Computed values

Calculations on L12 Fe3Pt ([110] axis strained by +4.5%, remaining dimensions unchanged) with optB88-vdW yield a mean Fermi speed of 2.908 10⁵ m/s, an electron spin polarization in an energy window around EF of -67.10 % and a max. atomic spin moment ms of 2.752 μ_B. In experiments on unstrained Fe3Pt (ordered fcc, Pm-3m), the ordered moment is 2.7 μB (for Fe). Calculations on Zr2PtS6 (No. 12) (6 GPa) with rVV10 yield an orientationally averaged effective hole mass (harmonic average) of 0.432 m_e. With PBEsol, we obtain for Mn3Ir4Ga (No. 47) ((001) biaxial strain, ε∥ = -2.4%, ε⊥ = 0) (remark: doubtful) a mean nearest-neighbour (NN) spacing of 2.551 angstrom, a smallest first-neighbour distance of gallium of 2.560 angstrom and a d_max from Ga to its first coordination shell of 2.738 angstrom. With r²SCAN+D3(BJ), we obtain for W2SeTe3 (No. 6) ((001) in-plane biaxial strain of +1.5%) a N(E) within ~0.2 eV of EF of 0.185 states/eV per atom, an E_strain of 6.410 meV atom⁻¹ and an average in-plane stress (σxx + σyy)/2 (tensile > 0) of 2.623 GPa.